baddeleyite-type hafnium dioxide, pair made of strontium on the hafnium site and carbon on the oxygen site, global-minimum configuration found for each charge state; r2SCAN (remark: the supercell may bias an open shell's anisotropy; not checked against measurements); slope of the formation energy with tensile biaxial strain in the (001) plane (charge -1, Fermi level at the valence band top) -404 meV/%; slope of the formation energy with tensile strain under uniaxial stress along [100] (charge -1, Fermi level at the valence band top) -200 meV/%